Task: estimate the PET-OMat-S (machine-learned potential) result for WMn2Pt in P4/mmm.
Answer: c44 161.1 GPa, VRH Poisson's ratio 0.115, speed of sound (longitudinal, polycrystalline) 3.833 km s⁻¹, shear sound speed (polycrystalline) 2.528 km s⁻¹ and Debye temperature from elastic constants 344.5 K

Task: estimate the HISS result for RbBe2F5 in C2, #5 (shear strain of +6.75% between the [001] and [010] directions).
Answer: theoretical VBM–CBM gap 10.49 eV

Task: estimate the r2SCAN result for Rb3Al2GaBi3H3 in R3, #146 (ε = +3% along [1-100], all other strain components zero).
Answer: lowest ω_opt(Γ) (< 0 if imaginary) 46.41 cm-1

Task: estimate the r2SCAN result for Hf5CN4 in I4/m, #87 (at 6 gigapascals).
Answer: lowest ω_opt(Γ) (< 0 if imaginary) 124.5 cm-1